Q: What does PET-OMat-S (machine-learned potential) give for fluorite-type silicon(IV) oxide (Fm-3m, no. 225)?
A: The structural energy difference relative to the Ima2 form is 1256 meV/atom.

Task: estimate the PBE+D3(BJ) result for 1T-niobium(IV) telluride (P-3m1, no. 164) (+3% (0001) biaxial strain).
Answer: lowest Γ-point phonon frequency excluding acoustic modes (imaginary reported as negative) 111.4 cm-1

Q: What does PBE+D3(BJ) give for ReMoP2Br2 (P-6m2, no. 187)?
A: The heat of formation is -0.08 eV/atom.

Q: What does r²SCAN give for Ge2Sc2Te5 (P3m1, no. 156) (remark: doubtful: it includes the strain energy of another functional's geometry)?
A: The heat of formation is -0.76 eV/atom.

Q: What does GGA-PBEsol give for AlAg (P-6m2, no. 187) (+2% (0001) biaxial strain)?
A: The density of states N(E) averaged over approximately E_F ± 0.2 eV is 0.262 states/eV per atom, the mean carrier speed at the Fermi energy is 9.561 10⁵ m/s, the strain energy E_s is 5.174 meV/atom and the average in-plane stress (tensile positive) is 2.570 GPa.

Task: estimate the GGA-PBE result for NbTaLi2O6 (R3, no. 146) (at 6 GPa).
Answer: calculated minimum direct band gap 4.147 eV

Q: What does r²SCAN give for Ag3Ru7 (P-6m2, no. 187)?
A: The atomic volume is 14.6 Å3/atom.

Q: What does GGA-PBE give for VTaTi2Se8 (Cmm2, no. 35)?
A: The total magnetic moment per atom is 0.14 μ_B/atom.